At the r2SCAN+rVV10 level, perovskite-type RbTaO<sub>3</sub> (stress-free, space group Amm2, pseudocubic axes a ≤ b ≤ c) (remark: this method missed its lab check; functionals disagree on whether it's polar; the cell is polar, so this may be a frozen ferroelectric's response; one mode may be slightly unstable; the soft mode is very sensitive to the pseudopotentials) shows a relative contribution of the soft mode to the lattice dielectric constant along b of 0.39 and a fractional soft-mode contribution to ε<sub>ion</sub> along c of 0.39.